Calculations on CoCdTeO6 (P-31c) with r2SCAN+U yield an E(VB) − E(VB−1) in the spin channel of the valence-band maximum of 0.00 eV.

With r2SCAN+rVV10, we obtain for RbVTe2 (rubidium vanadium telluride) (C2/c) a shortest V–Te bond length of 2.60 Å and a shortest Rb–Te bond length of 3.73 Å.

With r2SCAN, we obtain for Pb2MgReO6 (lead magnesium rhenium oxide) (Fm-3m) a D(E_F) of 0.32 per eV per atom.

With r2SCAN, we obtain for LiBiW2O8 (P2/c) a m_e* at 8° from the (100) plane normal of 1.4 m_e, an electron effective mass along the b axis of 1.7 m_e and an electron effective mass along a direction 8° from [001] of 3.0 m_e.

With r2SCAN, we obtain for VCrP (vanadium chromium phosphide) (Ima2) a plasma frequency ω_p of 1.68 eV, a root-mean-square Fermi velocity of 1.59 ×10⁵ m/s, a product of electrical resistivity ρ and carrier mean free path λ of 30.5 ×10⁻¹⁶ Ω m², a smallest intraband plasma frequency of 1.44 eV, a maximum plasma frequency of 1.89 eV and a ρ × λ (best axis) of 23.9 ×10⁻¹⁶ Ω m².

With HSE06, we obtain for Mn2Fe3Sn(PO4)6 (P1) a calculated electronic band gap of 0.64 eV.

Calculations on Cu2Ag5 intermetallic (C2/m) with r2SCAN yield a D(E_F) of 0.27 per eV per atom.

With HSE06, we obtain for TaK2CsPo4 (I-42m) a calculated smallest valence-to-conduction band separation at the same k-point of 1.56 eV, a calculated band gap with SOC of 1.12 eV and a calculated spin-orbit-corrected direct band-gap energy of 1.12 eV.

With r2SCAN, we obtain for ScMgPdPt intermetallic (F-43m) a perceptual lightness L* of 80, a CIELAB a* of 3, a CIELAB yellow-blue coordinate b* of 21 and a chroma C* of 21.

With r2SCAN+U, we obtain for Mn4CrO8 (manganese chromium oxide) (C2/m) a bulk/shear modulus ratio of 1.73, a longitudinal sound velocity of 6.37 km s⁻¹, a sound velocity v_T (shear mode) of 3.64 km s⁻¹, a mean acoustic wave velocity of 4.04 km s⁻¹, a characteristic Debye temperature Θ of 534 K and a minimum phonon thermal conductivity of 1.5 W m⁻¹ K⁻¹.

Calculations on Y2ScGaN (yttrium scandium gallium nitride) (P4/mmm) with r2SCAN yield an ε′(633 nm) of 7.4 and an imaginary permittivity ε″ at 633 nm of 31.

With r2SCAN, we obtain for Ag5InF8 (silver indium fluoride) (I-4) a m*_DOS (electrons) of 0.42 m_e, a 300 K effective density of conduction-band states N_C of 6.9e+18 cm^-3, an E_CB2 − E_CB1 of 4.94 eV, an effective mass (holes) of 4.9 m_e, a DOS effective mass m*_DOS (holes) of 10 m_e and a 300 K effective density of valence-band states N_V of 8.1e+20 cm^-3.

Calculations on HfAuZn intermetallic (P-62m) with r2SCAN yield a worst-axis ρ_0λ of 742 ×10⁻¹⁶ Ω m².

With r2SCAN+SOC, we obtain for Na2NbO6As (C2/c) a VB spin splitting of 0.00 meV, a k-linear spin-splitting coefficient of the valence band of 0.00 eV Å, a conduction band spin-splitting energy of 0.00 meV and a conduction band spin splitting parameter α_c of 0.00 eV Å.

With r2SCAN, we obtain for Mn2P2S7 (C2) a bulk/shear modulus ratio of 2.05, a longitudinal sound velocity of 4.07 km s⁻¹, a sound velocity v_T (shear mode) of 2.21 km s⁻¹, a mean acoustic wave velocity of 2.47 km s⁻¹, a characteristic Debye temperature Θ of 259 K and a minimum phonon thermal conductivity of 0.59 W m⁻¹ K⁻¹.

With r2SCAN, we obtain for YSc3Hf intermetallic (P-1) a logarithmic derivative of the magnetic moment with respect to volume of 0.18 and an inverse volume compressibility of 59.2 GPa.

Calculations on Rb2CuCrS4 (Fddd) with r2SCAN+rVV10 yield an occupation n_3p per S atom of 4.8 and a centre of gravity of the occupied S 3p states with respect to the Fermi energy of -2.99 eV.

Calculations on Pd4Pt5Zn2 intermetallic (C2/m) with r2SCAN yield a D(E_F) of 1.10 per eV per atom.

Calculations on Y2CoRhO6 (yttrium cobalt rhodium oxide) (P2_1/c) with r2SCAN+U yield an electron effective mass of 1.80 m_e.

Calculations on Li3MnO4 (lithium manganese oxide) (Pmn2_1) with r2SCAN+U yield a site-resolved magnetic moment (Mn) of 1.58 μ_B.

With r2SCAN, we obtain for Y3Pt4Si6 (yttrium platinum silicide) (P2_1/m) a N_4d(E_F) of Y in states/(eV·Y atom) of 0.51, a N_5d(E_F) of Pt in states/(eV·Pt atom) of 0.16 and a N_3p(E_F) of Si in states/(eV·Si atom) of 0.26.

Calculations on Cs2PuBr6 (cesium plutonium bromide) (Fm-3m) with r2SCAN+rVV10 yield an electron effective mass of 6.10 m_e.

With r2SCAN, we obtain for Rb4IrF10 (rubidium iridium fluoride) (I4/m) a net magnetization of 0.07 μB/atom.

With r2SCAN, we obtain for K4CrO5 (potassium chromium oxide) (I4) a V/N of 16.7 Å³/atom.